* VAgGa [P4/nmm]: DFT-r2SCAN atomic volume 15.1 Å³ per atom
* ZnCd5Te6 [P31m]: DFT-PBEsol computed Eg 0.74 eV